AM05 gives a neutral C interstitial in TiNbB4 [P6/mmm] (24-atom cell) a mean density of states in a window of roughly ±0.4 eV centred on EF of 0.250 states/eV per atom.